DFT results

Within B2GP-PLYP-D3(BJ)//ωB97X-D3(BJ), gaseous TaOCl (name: chlorooxotantalum) (remark: a ground state's spin is unsure; lacks the spin-orbit correction) is found to have an electronic energy of the triplet relative to the singlet of 0.03 eV.

An O atom (bonded to 1 In, 1 Ga and 2 Zn; 3.11 Å from the defect) at an O vacancy holding one H (charge -1; as H on metal; the missing O was bonded to 2 In and 2 Zn; nearest metals Zn at 2.0 Å, In at 2.1 Å, In at 2.3 Å, Zn at 2.4 Å and Ga at 2.7 Å) in amorphous multicomponent oxide with In, Ga and Zn cations in a mole ratio of 2:1:2 was studied in HSE06 on r²SCAN geometries (remark: such values missed their lab check; a learned potential made the glass; it may ionize in a larger cell; metals trap two of the electrons, and in HSE06 such forms are almost never as stable as charge +1), where its quadrupole coupling C_Q of ¹⁷O equals 2.05 MHz.

the reaction AlH3(N(CH3)3)(g) + MoO2Br2(g) → Mo(s) + 1/2 AlBr3(g) + 1/2 AlBr(g) + HCN(g) + 2 CO(g) + 11/2 H2(g) was studied in optB88-vdW//rev-vdW-DF2 (remark: this method missed its lab check, putting depositions too far uphill), where its electronic reaction energy equals 5.41 eV, its reaction free energy with each gas at 1 bar (200 °C) equals -0.44 eV, its reaction free energy with each gas at 1 bar (300 °C) equals -1.44 eV and its reaction free energy with each gas at 1 bar (400 °C) equals -2.45 eV.

One Kr atom in Si30C10O55H30 model of organosilicate glass (SiCOH) with a methyl-to-silicon ratio of 1:3 (static structure, most stable location in one simulation box, center-to-nearest-atom distance in undisturbed glass: 3.23 Å, shortest contact: Kr···H 3.25 Å) was studied in r²SCAN+rVV10 (remark: the glass is a bond-switching model), where its harmonic wavenumber of the guest with the glass held still (highest mode) equals 40 cm-1, its harmonic wavenumber of the guest with the glass held still (2nd highest mode) equals 30 cm-1 and its harmonic wavenumber of the guest with the glass held still (3rd highest mode) equals 30 cm-1.